Relaxed structures from a DFT study of Al(CH3CH(CH2)CH3)2(CH2CHCH2) adsorbed on Al-terminated Ni2Al3(10-11)

They can include metastable forms and reference structures, such as a clean host or a free molecule. Learned potentials proposed many of the starting structures, and made any amorphous part.

A slab (Al97C11H23Ni48), relaxed in rev-vdW-DF2 with the first 80 atoms held:
179
Lattice="14.4624 0 0 -5.5086 13.3723 0 0 0 27.5" pbc="T T F"
Al 3.022 0.398 6
Al 11.372 2.069 6
Al 5.26 3.741 6
Al -0.852 5.412 6
Al 7.498 7.084 6
Al 1.386 8.755 6
Al 9.737 10.427 6
Al 3.625 12.099 6
Al 5.679 1.039 6.108
Al 8.526 1.554 6.054
Al -0.432 2.711 6.108
Al 2.414 3.226 6.054
Al 7.918 4.382 6.108
Al 10.764 4.897 6.054
Al 1.806 6.054 6.108
Al 4.652 6.569 6.054
Al 10.156 7.725 6.108
Al -1.46 8.24 6.054
Al 4.044 9.397 6.108
Al 6.891 9.912 6.054
Al -2.068 11.068 6.108
Al 0.779 11.583 6.054
Al 6.283 12.74 6.108
Al -5.333 13.255 6.054
Ni 1.365 1.507 7.418
Ni 9.716 3.178 7.418
Ni 3.604 4.85 7.418
Ni -2.508 6.521 7.418
Ni 5.842 8.193 7.418
Ni -0.27 9.864 7.418
Ni 8.081 11.536 7.418
Ni 1.969 13.207 7.418
Ni 10.133 0.478 7.528
Ni 4.022 2.149 7.528
Ni 12.372 3.821 7.528
Ni 6.26 5.492 7.528
Ni 0.148 7.164 7.528
Ni 8.498 8.835 7.528
Ni 2.386 10.507 7.528
Ni -3.725 12.178 7.528
Al 5.819 0.945 8.839
Al -0.292 2.617 8.839
Al 8.058 4.288 8.839
Al 1.946 5.96 8.839
Al 10.296 7.631 8.839
Al 4.184 9.303 8.839
Al -1.928 10.974 8.839
Al 6.423 12.646 8.839
Al 2.973 0.43 8.892
Al 8.477 1.587 8.946
Al 11.324 2.102 8.892
Al 2.365 3.258 8.946
Al 5.212 3.773 8.892
Al 10.716 4.929 8.946
Al -0.9 5.445 8.892
Al 4.604 6.601 8.946
Al 7.45 7.116 8.892
Al -1.508 8.273 8.946
Al 1.338 8.788 8.892
Al 6.843 9.944 8.946
Al 9.689 10.459 8.892
Al 0.73 11.616 8.946
Al 3.577 12.131 8.892
Al -5.381 13.287 8.946
Ni 10.275 0.383 10.257
Ni 4.163 2.054 10.257
Ni 12.514 3.726 10.257
Ni 6.402 5.397 10.257
Ni 0.29 7.069 10.257
Ni 8.64 8.74 10.257
Ni 2.529 10.412 10.257
Ni -3.583 12.083 10.257
Ni 12.932 1.025 10.366
Ni 6.82 2.696 10.366
Ni 0.708 4.368 10.366
Ni 9.058 6.04 10.366
Ni 2.946 7.711 10.366
Ni -3.166 9.383 10.366
Ni 5.185 11.054 10.366
Ni -0.927 12.726 10.366
Al 2.494 3.183 11.65
Al 10.844 4.841 11.638
Al -1.377 8.187 11.648
Al 0.86 11.526 11.642
Al 2.915 0.494 11.697
Al 5.781 0.964 11.729
Al 8.608 1.498 11.652
Al -0.322 2.635 11.717
Al 8.03 4.308 11.716
Al 1.911 5.985 11.728
Al 4.736 6.514 11.65
Al 10.258 7.66 11.729
Al 4.168 9.308 11.703
Al 6.982 9.863 11.669
Al 6.402 12.66 11.72
Al -5.25 13.178 11.706
Al 11.286 2.126 11.777
Al 5.177 3.796 11.786
Al -0.937 5.469 11.769
Al 7.407 7.145 11.769
Al 1.306 8.815 11.775
Al 9.634 10.481 11.762
Al -1.979 11.017 11.76
Al 3.537 12.155 11.769
Ni 13.098 0.917 13.207
Ni 6.986 2.582 13.2
Ni 0.88 4.259 13.194
Ni 9.244 5.933 13.199
Ni 3.123 7.579 13.201
Ni -3.002 9.3 13.174
Ni 5.336 10.934 13.187
Ni -0.738 12.583 13.214
Ni 1.254 1.554 13.266
Ni 9.621 3.239 13.28
Ni 3.523 4.901 13.29
Ni -2.589 6.555 13.258
Ni 5.772 8.277 13.297
Ni -0.347 9.907 13.27
Ni 8.011 11.595 13.285
Ni 1.89 13.268 13.272
Al 2.998 0.349 14.323
Al 2.663 3.02 14.426
Al 11.045 4.702 14.417
Al 4.951 6.391 14.426
Al -1.264 8.084 14.436
Al 3.923 9.456 14.436
Al 1.072 11.385 14.42
Al 5.592 1.069 14.481
Al 8.755 1.403 14.451
Al 11.369 2.035 14.485
Al -0.499 2.761 14.485
Al 5.262 3.709 14.503
Al 7.828 4.457 14.461
Al -0.823 5.418 14.479
Al 1.764 6.07 14.501
Al 7.554 7.128 14.461
Al 10.157 7.775 14.491
Al 1.367 8.696 14.487
Al 7.082 9.834 14.539
Al 9.763 10.463 14.496
Al 3.656 12.123 14.471
Al 6.249 12.754 14.482
Al -2.016 11.038 14.631
Al -5.207 13.181 14.665
H 6.084 9.541 16.325
C -2.773 10.948 16.522
C -4.87 12.492 16.549
Al 8.907 9.153 16.645
C -4.313 11.053 16.625
H 9.978 5.913 16.67
H -2.449 9.956 16.891
C 6.924 9.67 17.056
H 8.614 12.534 17.055
H -4.198 13.174 17.106
H -2.305 11.704 17.183
H 6.698 11.809 17.271
H 4.418 10.795 17.35
H 7.622 6.427 17.572
H 9.896 10.688 17.65
C 10.342 5.85 17.714
H 11.407 6.132 17.718
H 6.747 8.752 17.659
C 6.538 10.906 17.897
H 10.262 4.798 18.03
H 10.789 8.481 18.243
C 9.706 8.256 18.263
C 5.047 10.862 18.254
C 8.039 6.354 18.594
C 9.511 6.77 18.611
H 4.742 11.764 18.807
H 7.911 5.311 18.923
H 4.827 9.983 18.883
H 8.441 11.184 18.972
H 9.295 8.864 19.093
C 7.368 11.053 19.173
H 7.431 6.993 19.255
H 9.882 6.619 19.644
H 7.249 10.163 19.814
H 7.033 11.927 19.752

A slab (Al97C11H23Ni48), relaxed in rev-vdW-DF2 with the first 80 atoms held:
179
Lattice="14.4624 0 0 -5.5086 13.3723 0 0 0 27.5" pbc="T T F"
Al 3.022 0.398 6
Al 11.372 2.069 6
Al 5.26 3.741 6
Al -0.852 5.412 6
Al 7.498 7.084 6
Al 1.386 8.755 6
Al 9.737 10.427 6
Al 3.625 12.099 6
Al 5.679 1.039 6.107
Al 8.526 1.554 6.054
Al -0.432 2.711 6.107
Al 2.414 3.226 6.054
Al 7.918 4.382 6.107
Al 10.764 4.897 6.054
Al 1.806 6.054 6.107
Al 4.652 6.569 6.054
Al 10.156 7.725 6.107
Al -1.46 8.24 6.054
Al 4.044 9.397 6.107
Al 6.891 9.912 6.054
Al -2.068 11.068 6.107
Al 0.779 11.583 6.054
Al 6.283 12.74 6.107
Al -5.333 13.255 6.054
Ni 1.365 1.507 7.418
Ni 9.716 3.178 7.418
Ni 3.604 4.85 7.418
Ni -2.508 6.521 7.418
Ni 5.842 8.193 7.418
Ni -0.27 9.864 7.418
Ni 8.081 11.536 7.418
Ni 1.969 13.207 7.418
Ni 10.133 0.478 7.528
Ni 4.022 2.149 7.528
Ni 12.372 3.821 7.528
Ni 6.26 5.492 7.528
Ni 0.148 7.164 7.528
Ni 8.498 8.835 7.528
Ni 2.386 10.507 7.528
Ni -3.725 12.178 7.528
Al 5.819 0.945 8.839
Al -0.292 2.617 8.839
Al 8.058 4.288 8.839
Al 1.946 5.96 8.839
Al 10.296 7.631 8.839
Al 4.184 9.303 8.839
Al -1.928 10.974 8.839
Al 6.423 12.646 8.839
Al 2.973 0.43 8.892
Al 8.477 1.587 8.946
Al 11.324 2.102 8.892
Al 2.365 3.258 8.946
Al 5.212 3.773 8.892
Al 10.716 4.929 8.946
Al -0.9 5.445 8.892
Al 4.604 6.601 8.946
Al 7.45 7.116 8.892
Al -1.508 8.273 8.946
Al 1.338 8.788 8.892
Al 6.843 9.944 8.946
Al 9.689 10.459 8.892
Al 0.73 11.616 8.946
Al 3.577 12.131 8.892
Al -5.381 13.287 8.946
Ni 10.275 0.383 10.257
Ni 4.163 2.054 10.257
Ni 12.514 3.726 10.257
Ni 6.402 5.397 10.257
Ni 0.29 7.069 10.257
Ni 8.64 8.74 10.257
Ni 2.529 10.412 10.257
Ni -3.583 12.083 10.257
Ni 12.932 1.025 10.366
Ni 6.82 2.696 10.366
Ni 0.708 4.368 10.366
Ni 9.058 6.04 10.366
Ni 2.946 7.711 10.366
Ni -3.166 9.383 10.366
Ni 5.185 11.054 10.366
Ni -0.927 12.726 10.366
Al 10.841 4.854 11.646
Al -1.373 8.179 11.64
Al 0.849 11.524 11.639
Al 5.797 0.96 11.701
Al 8.607 1.503 11.66
Al -0.317 2.622 11.727
Al 2.485 3.165 11.655
Al 8.026 4.312 11.717
Al 1.917 5.976 11.731
Al 4.736 6.521 11.653
Al 10.255 7.656 11.726
Al 4.169 9.322 11.724
Al 6.989 9.863 11.695
Al 9.627 10.493 11.695
Al -1.971 11.004 11.73
Al -5.237 13.184 11.718
Al 2.935 0.464 11.778
Al 11.284 2.147 11.758
Al 5.173 3.797 11.788
Al -0.935 5.46 11.783
Al 7.406 7.152 11.768
Al 1.31 8.811 11.781
Al 3.517 12.154 11.755
Al 6.37 12.682 11.755
Ni 13.077 0.898 13.201
Ni 6.979 2.586 13.213
Ni 0.887 4.241 13.221
Ni 9.231 5.941 13.213
Ni 3.13 7.595 13.214
Ni -2.982 9.258 13.16
Ni 5.349 10.96 13.203
Ni 8.009 11.602 13.188
Ni -0.758 12.601 13.19
Ni 1.24 1.514 13.334
Ni 9.611 3.246 13.266
Ni 3.52 4.9 13.298
Ni -2.587 6.568 13.284
Ni 5.795 8.309 13.334
Ni -0.34 9.91 13.276
Ni 1.856 13.282 13.261
Al 9.783 10.51 14.318
Al 5.518 1.102 14.437
Al 11.334 2 14.437
Al 2.708 2.973 14.414
Al 11.037 4.692 14.425
Al 4.951 6.41 14.416
Al -1.211 8.071 14.435
Al 1.062 11.408 14.417
Al 3.649 12.154 14.437
Al 2.919 0.247 14.467
Al 8.739 1.405 14.466
Al -0.544 2.751 14.466
Al 5.28 3.751 14.512
Al 7.834 4.466 14.469
Al -0.828 5.404 14.498
Al 1.753 6.088 14.496
Al 7.553 7.18 14.466
Al 10.134 7.791 14.489
Al 1.403 8.734 14.496
Al 3.961 9.481 14.467
Al -2.081 11.054 14.51
Al 7.065 9.957 14.666
Al 6.311 12.699 14.655
Al -5.312 13.148 14.794
C 7.015 12.167 16.518
H -2.675 8.82 16.592
Al 8.539 8.892 16.712
C 7.02 10.632 16.733
C 8.37 12.889 16.66
H 5.99 10.29 16.94
H 5.095 8.363 17.004
H 13.706 0.524 17.079
H 7.352 6.536 17.166
H 6.286 12.576 17.245
H -4.15 10.683 17.38
H 9.058 12.376 17.355
H 4.901 6.676 17.534
H 10.646 6.844 17.549
C -2.998 8.876 17.66
C 10.132 9.64 17.696
H 7.542 10.443 17.703
C 7.606 7.434 17.762
C 5.083 7.707 17.89
H -1.77 10.648 18.011
H -2.144 6.925 18.147
C 11.344 7.437 18.165
H -0.924 9.107 18.328
H 8.452 7.107 18.399
C -1.893 9.627 18.409
H 4.225 8 18.516
C 6.401 7.765 18.667
H 9.793 9.705 18.753
H 6.509 8.79 19.074
H 10.97 7.418 19.203
H 6.235 5.766 19.512
H -2.144 9.716 19.479
C 6.336 6.807 19.863
H 7.25 6.869 20.471
H 5.475 7.031 20.513

A slab (Al97C11H23Ni48), relaxed in rev-vdW-DF2 with the first 80 atoms held:
179
Lattice="14.4624 0 0 -5.5086 13.3723 0 0 0 27.5" pbc="T T F"
Al 3.022 0.398 6
Al 11.372 2.069 6
Al 5.26 3.741 6
Al -0.852 5.412 6
Al 7.498 7.084 6
Al 1.386 8.755 6
Al 9.737 10.427 6
Al 3.625 12.099 6
Al 5.679 1.039 6.107
Al 8.526 1.554 6.054
Al -0.432 2.711 6.107
Al 2.414 3.226 6.054
Al 7.918 4.382 6.107
Al 10.764 4.897 6.054
Al 1.806 6.054 6.107
Al 4.652 6.569 6.054
Al 10.156 7.725 6.107
Al -1.46 8.24 6.054
Al 4.044 9.397 6.107
Al 6.891 9.912 6.054
Al -2.068 11.068 6.107
Al 0.779 11.583 6.054
Al 6.283 12.74 6.107
Al -5.333 13.255 6.054
Ni 1.365 1.507 7.418
Ni 9.716 3.178 7.418
Ni 3.604 4.85 7.418
Ni -2.508 6.521 7.418
Ni 5.842 8.193 7.418
Ni -0.27 9.864 7.418
Ni 8.081 11.536 7.418
Ni 1.969 13.207 7.418
Ni 10.133 0.478 7.528
Ni 4.022 2.149 7.528
Ni 12.372 3.821 7.528
Ni 6.26 5.492 7.528
Ni 0.148 7.164 7.528
Ni 8.498 8.835 7.528
Ni 2.386 10.507 7.528
Ni -3.725 12.178 7.528
Al 5.819 0.945 8.839
Al -0.292 2.617 8.839
Al 8.058 4.288 8.839
Al 1.946 5.96 8.839
Al 10.296 7.631 8.839
Al 4.184 9.303 8.839
Al -1.928 10.974 8.839
Al 6.423 12.646 8.839
Al 2.973 0.43 8.892
Al 8.477 1.587 8.946
Al 11.324 2.102 8.892
Al 2.365 3.258 8.946
Al 5.212 3.773 8.892
Al 10.716 4.929 8.946
Al -0.9 5.445 8.892
Al 4.604 6.601 8.946
Al 7.45 7.116 8.892
Al -1.508 8.273 8.946
Al 1.338 8.788 8.892
Al 6.843 9.944 8.946
Al 9.689 10.459 8.892
Al 0.73 11.616 8.946
Al 3.577 12.131 8.892
Al -5.381 13.287 8.946
Ni 10.275 0.383 10.257
Ni 4.163 2.054 10.257
Ni 12.514 3.726 10.257
Ni 6.402 5.397 10.257
Ni 0.29 7.069 10.257
Ni 8.64 8.74 10.257
Ni 2.529 10.412 10.257
Ni -3.583 12.083 10.257
Ni 12.932 1.025 10.366
Ni 6.82 2.696 10.366
Ni 0.708 4.368 10.366
Ni 9.058 6.04 10.366
Ni 2.946 7.711 10.366
Ni -3.166 9.383 10.366
Ni 5.185 11.054 10.366
Ni -0.927 12.726 10.366
Al 2.487 3.164 11.64
Al -1.392 8.171 11.644
Al -5.25 13.212 11.64
Al 5.795 0.977 11.734
Al 8.605 1.525 11.655
Al 11.268 2.122 11.741
Al 10.863 4.826 11.7
Al 1.921 5.975 11.708
Al 4.726 6.521 11.66
Al 7.38 7.145 11.716
Al 4.153 9.324 11.709
Al 6.992 9.847 11.728
Al 9.644 10.52 11.736
Al -1.949 10.988 11.715
Al 0.859 11.533 11.655
Al 6.418 12.65 11.686
Al 2.947 0.447 11.79
Al -0.346 2.649 11.751
Al 5.159 3.794 11.77
Al 7.997 4.325 11.777
Al -0.926 5.472 11.76
Al 10.229 7.669 11.773
Al 1.293 8.813 11.784
Al 3.534 12.172 11.766
Ni 9.216 5.93 13.144
Ni 13.128 0.907 13.19
Ni 9.653 3.279 13.244
Ni 0.89 4.231 13.189
Ni 3.105 7.587 13.222
Ni -2.998 9.26 13.192
Ni 5.336 10.963 13.192
Ni -0.756 12.612 13.212
Ni 1.3 1.538 13.286
Ni 7.015 2.604 13.264
Ni 3.514 4.935 13.268
Ni -2.578 6.512 13.25
Ni 5.753 8.313 13.276
Ni -0.377 9.915 13.299
Ni 7.939 11.572 13.296
Ni 1.884 13.286 13.282
Al 7.619 7.277 14.339
Al 8.884 1.399 14.408
Al 11.469 2.227 14.392
Al 2.714 3.053 14.411
Al -0.936 5.252 14.445
Al 1.663 6.097 14.448
Al 4.999 6.417 14.42
Al -1.185 7.989 14.405
Al 3.947 9.453 14.446
Al 9.595 10.242 14.38
Al 1.019 11.422 14.438
Al 6.147 12.884 14.396
Al -5.029 12.983 14.388
Al 3.051 0.387 14.514
Al 5.614 1.114 14.488
Al 5.307 3.799 14.463
Al 1.383 8.749 14.499
Al -2.239 11.123 14.451
Al 3.606 12.097 14.463
Al -0.398 2.679 14.553
Al 10.291 7.656 14.593
Al 7.956 4.447 14.701
Al 10.788 4.885 14.793
Al 6.895 9.906 14.834
H 6.27 12.318 16.427
C 10.1 4.577 16.693
C 8.557 4.666 16.663
C 6.493 10.177 16.812
H 10.436 3.552 16.931
Al 9.182 7.576 16.887
H 5.497 9.724 16.982
H 8.659 11.856 17.103
H 8.117 3.793 17.187
H 6.978 6.119 17.192
C 8.064 5.961 17.324
H -2.369 7.595 17.336
C 6.495 11.63 17.305
H 7.188 9.588 17.439
H 10.542 5.226 17.476
H -2.048 9.292 17.772
C 7.857 12.074 17.83
H 4.392 11.685 17.881
H 9.928 9.801 17.981
H 7.871 13.154 18.047
C -2.229 8.285 18.187
C 5.379 11.925 18.308
H 8.228 5.903 18.425
C 9.744 8.781 18.368
H 5.375 12.985 18.609
H -1.32 7.972 18.724
H 8.102 11.534 18.758
C 11.01 8.301 19.11
H 8.909 8.869 19.089
H 5.514 11.309 19.212
H 10.844 7.266 19.469
H -2.988 10.217 20.029
C -3.172 9.174 20.339
H -2.286 8.823 20.892
H 10.434 9.175 21.029

A slab (Al97C11H23Ni48), relaxed in rev-vdW-DF2 with the first 80 atoms held:
179
Lattice="14.4624 0 0 -5.5086 13.3723 0 0 0 27.5" pbc="T T F"
Al 3.022 0.398 6
Al 11.372 2.069 6
Al 5.26 3.741 6
Al -0.852 5.412 6
Al 7.498 7.084 6
Al 1.386 8.755 6
Al 9.737 10.427 6
Al 3.625 12.099 6
Al 5.679 1.039 6.107
Al 8.526 1.554 6.054
Al -0.432 2.711 6.107
Al 2.414 3.226 6.054
Al 7.918 4.382 6.107
Al 10.764 4.897 6.054
Al 1.806 6.054 6.107
Al 4.652 6.569 6.054
Al 10.156 7.725 6.107
Al -1.46 8.24 6.054
Al 4.044 9.397 6.107
Al 6.891 9.912 6.054
Al -2.068 11.068 6.107
Al 0.779 11.583 6.054
Al 6.283 12.74 6.107
Al -5.333 13.255 6.054
Ni 1.365 1.507 7.418
Ni 9.716 3.178 7.418
Ni 3.604 4.85 7.418
Ni -2.508 6.521 7.418
Ni 5.842 8.193 7.418
Ni -0.27 9.864 7.418
Ni 8.081 11.536 7.418
Ni 1.969 13.207 7.418
Ni 10.133 0.478 7.528
Ni 4.022 2.149 7.528
Ni 12.372 3.821 7.528
Ni 6.26 5.492 7.528
Ni 0.148 7.164 7.528
Ni 8.498 8.835 7.528
Ni 2.386 10.507 7.528
Ni -3.725 12.178 7.528
Al 5.819 0.945 8.839
Al -0.292 2.617 8.839
Al 8.058 4.288 8.839
Al 1.946 5.96 8.839
Al 10.296 7.631 8.839
Al 4.184 9.303 8.839
Al -1.928 10.974 8.839
Al 6.423 12.646 8.839
Al 2.973 0.43 8.892
Al 8.477 1.587 8.946
Al 11.324 2.102 8.892
Al 2.365 3.258 8.946
Al 5.212 3.773 8.892
Al 10.716 4.929 8.946
Al -0.9 5.445 8.892
Al 4.604 6.601 8.946
Al 7.45 7.116 8.892
Al -1.508 8.273 8.946
Al 1.338 8.788 8.892
Al 6.843 9.944 8.946
Al 9.689 10.459 8.892
Al 0.73 11.616 8.946
Al 3.577 12.131 8.892
Al -5.381 13.287 8.946
Ni 10.275 0.383 10.257
Ni 4.163 2.054 10.257
Ni 12.514 3.726 10.257
Ni 6.402 5.397 10.257
Ni 0.29 7.069 10.257
Ni 8.64 8.74 10.257
Ni 2.529 10.412 10.257
Ni -3.583 12.083 10.257
Ni 12.932 1.025 10.366
Ni 6.82 2.696 10.366
Ni 0.708 4.368 10.366
Ni 9.058 6.04 10.366
Ni 2.946 7.711 10.366
Ni -3.166 9.383 10.366
Ni 5.185 11.054 10.366
Ni -0.927 12.726 10.366
Al 10.841 4.854 11.646
Al -1.372 8.179 11.64
Al 0.849 11.524 11.639
Al 5.797 0.96 11.701
Al 8.607 1.503 11.66
Al -0.317 2.621 11.727
Al 2.485 3.165 11.655
Al 8.026 4.312 11.717
Al 1.917 5.977 11.731
Al 4.736 6.521 11.653
Al 10.254 7.657 11.727
Al 4.169 9.322 11.725
Al 6.99 9.864 11.695
Al 9.628 10.493 11.696
Al -1.97 11.004 11.729
Al -5.237 13.184 11.718
Al 2.935 0.464 11.778
Al 11.284 2.147 11.758
Al 5.174 3.797 11.788
Al -0.934 5.459 11.783
Al 7.405 7.152 11.766
Al 1.31 8.811 11.78
Al 3.517 12.154 11.755
Al 6.37 12.681 11.755
Ni 13.077 0.897 13.201
Ni 6.979 2.586 13.212
Ni 0.887 4.241 13.221
Ni 9.232 5.941 13.215
Ni 3.13 7.595 13.215
Ni -2.981 9.259 13.157
Ni 5.35 10.959 13.204
Ni 8.009 11.602 13.188
Ni -0.758 12.601 13.19
Ni 1.24 1.514 13.335
Ni 9.611 3.245 13.266
Ni 3.52 4.9 13.298
Ni -2.586 6.567 13.283
Ni 5.796 8.309 13.335
Ni -0.34 9.91 13.276
Ni 1.856 13.281 13.26
Al 9.783 10.508 14.32
Al 5.519 1.102 14.437
Al 11.333 1.998 14.437
Al 2.708 2.974 14.414
Al 11.039 4.691 14.426
Al 4.953 6.409 14.416
Al -1.212 8.072 14.435
Al 1.063 11.408 14.417
Al 3.649 12.154 14.437
Al 2.92 0.248 14.467
Al 8.738 1.405 14.466
Al -0.545 2.752 14.465
Al 5.28 3.75 14.513
Al 7.833 4.466 14.468
Al -0.827 5.404 14.498
Al 1.754 6.087 14.497
Al 7.555 7.181 14.462
Al 10.14 7.792 14.491
Al 1.402 8.733 14.496
Al 3.96 9.481 14.469
Al -2.082 11.055 14.508
Al 7.066 9.957 14.668
Al 6.312 12.697 14.656
Al -5.312 13.147 14.794
C 7.016 12.165 16.52
H -2.651 8.881 16.599
Al 8.565 8.903 16.705
C 7.026 10.629 16.734
C 8.367 12.893 16.66
H 5.997 10.283 16.939
H 5.126 8.347 17.032
H 13.697 0.53 17.071
H 7.391 6.53 17.12
H 6.285 12.571 17.247
H -4.159 10.713 17.404
H 9.056 12.389 17.36
H 4.948 6.65 17.532
H 10.713 6.88 17.552
C 7.652 7.416 17.731
C -2.974 8.927 17.668
C 10.141 9.664 17.708
H 7.548 10.44 17.704
C 5.131 7.675 17.905
H -1.781 10.722 18.021
H -2.079 6.993 18.149
C -3.065 7.486 18.17
H 8.511 7.077 18.345
H -0.905 9.199 18.335
C -1.884 9.699 18.418
H 4.283 7.951 18.551
C 6.462 7.724 18.661
H 9.797 9.71 18.765
H 6.573 8.741 19.087
H 11.025 7.456 19.207
H 6.322 5.707 19.468
H -2.135 9.781 19.488
C 6.421 6.741 19.838
H 7.344 6.797 20.434
H 5.57 6.946 20.507
